First-principles data

Compound; Symmetry; Theory; Result
sodium molybdenum chloride (Na3MoCl6); P-31c; r2SCAN+rVV10; "largest atomic magnetic moment 2.06 Bohr magnetons; net magnetization 0.00 T; lowest energy among non-FM spin configurations, referenced to FM -1 meV per magnetic atom"
calcium bismuth chloride (Ca5Bi3Cl); P63/mcm; r²SCAN; "ρ 5.41 g/cm³; E_compound − E_competing phases -70 meV/atom; atomisation energy per atom 3.45 eV/atom"
cesium cobalt oxide (Cs3Co2O5); P212121; HSE06; "largest atomic magnetic moment 2.99 Bohr magnetons; net magnetization 0.06 T; lowest energy among non-FM spin configurations, referenced to FM -192 meV per magnetic atom"
Ba3AsI3; R3c; r2SCAN+rVV10; atomic volume 40.2 Å^3/atom